First-principles data

| Crystal | Case | Theory | Remark | Result |
|---|---|---|---|---|
| reaction Ru(EtCp)(dmpd)* + O* → Ru(EtCp)* + CH3C(CH2)CHC(CH3)CH2O* on Ru(10-11) | dmpd: 2,4-dimethylpentadienyl | harmonic transition-state theory on rev-vdW-DF2 | this method missed its lab check on barriers; only an estimate, as no saddle converged | log10 of the forward rate constant in s⁻¹ (200 °C, per site at unit coverages) 6.2; log10 of the forward rate constant in s⁻¹ (300 °C, per site at unit coverages) 7.4; log10 of the forward rate constant in s⁻¹ (400 °C, per site at unit coverages) 8.2; log10 of the backward rate constant in s⁻¹ (300 °C, per site at unit coverages) -11.7 |
| cleavage of CH3C(CH2)N* into CH3C(CH)N* and H* on the Al/Cu-terminated (101) surface of θ-phase CuAl2 | - | harmonic transition-state theory on RPBE//rev-vdW-DF2 | the surface itself rearranges | log10 of the forward rate constant in s⁻¹ (200 °C) 0.1; log10 of the forward rate constant in s⁻¹ (300 °C) 2.3; log10 of the forward rate constant in s⁻¹ (400 °C) 3.9; log10 of the backward rate constant in s⁻¹ (300 °C, per site at unit coverages) 2.3 |